With DFT-r2SCAN, we obtain for HfSi2O6 (space group Cm) (on the lattice of HfTi2O6) (remark: without LO-TO splitting) a highest phonon wavenumber at q = 0 (without LO–TO splitting) of 738 cm⁻¹.
With TPSSh, we obtain for Cs2HgGeS4 (space group C2) (on the lattice of Cs2HgSnS4) a calculated band gap of 2.76 eV.
With DFT-PBEsol, we obtain for HfAgInSn (space group Pmmm, no. 47) a V/N of 20.2 Å³ per atom.
Calculations on B₅P₃Sb₂ (space group R3m, no. 160) (+1% biaxial strain in the (0001) plane) with DFT-PBEsol (remark: without LO-TO splitting) yield a highest phonon wavenumber at q = 0 (without LO–TO splitting) of 780 cm⁻¹.
In experiments on Cu3Sb (phase not stated), the formation enthalpy is -2.5 kcal/mol, or -0.0271 eV/atom (298 K). Calculations on tricopper antimonide (space group P6₃/mmc, no. 194) with MS1 yield a formation enthalpy of 0.03 eV per atom.
Calculations on TaWPt₆ (space group P6̄m2, no. 187) with DFT-PBEsol yield a lowest optical phonon frequency at Γ (imaginary shown as negative) of 80.75 cm⁻¹, an e-ph resistivity at 300 K (I ∥ ab) of 20.19 μΩ-cm, a 300 K lattice-scattering resistivity along c of 50.84 μΩ-cm, an e-ph coupling constant of 0.264 and an average distance an electron travels between collisions at 300 K of 9.439 nm.
Calculations on BaInAs (space group P3m1, no. 156) (on the lattice of BaInSb) with DFT-PBEsol yield a calculated min. direct gap of 0.636 eV.
With DFT-r2SCAN, we obtain for GaAl3N2P2 (space group Pm) (+3% uniaxial strain along [001]) a V/N of 15.1 Å³ per atom.
With PET-MAD-S 1.6 (machine-learned potential), we obtain for MgZn₃Se₂Te₂ (space group P3m1, no. 156) (remark: without LO-TO splitting) a highest phonon wavenumber at q = 0 (without LO–TO splitting) of 323 cm⁻¹.
With DFT-r2SCAN, we obtain for Ag2HgGeSe3Te (space group Cm) (remark: without LO-TO splitting) a highest phonon wavenumber at q = 0 (without LO–TO splitting) of 260 cm⁻¹.
With DFT-r2SCAN, we obtain for anatase titanium dioxide (space group I4₁/amd, no. 141) (+0.8% uniaxial strain along [001]) a mean transverse strain ε_trans of -0.234 %.
With DFT-PBEsol, we obtain for MgPd₃Ag₂ (space group P3̄m1, no. 164) a bulk modulus B_0 of 140 GPa.